First-principles data

| Crystal | System | Theory | Remark | Energy gain on capture of a free O atom (positive if bound) without change of the charge state +1 [eV] | O binding energy E_b (free-atom reference, E_F at the Al0.25Ga0.75N VBM, positive = bound) [eV] | O binding energy E_b (free-atom reference, positive if bound, E_F at Al0.25Ga0.75N midgap) [eV] |
|---|---|---|---|---|---|---|
| Si dangling bond (backed by three N) after O addition, near the interface of Si3N4 on the polar faces of Al0.25Ga0.75N | 1.0 Å from the N-face Al0.25Ga0.75N (000-1) interface (interface 2) into the amorphous Si3N4 | HISS | one site in one model; the site was built around H, so may be tight; a lower structure may be missing; the passivant also bonds to other atoms; its rebonding leaves an atom further out short of a bond; not checked against measurements | 5.48 | 5.48 | 5.48 |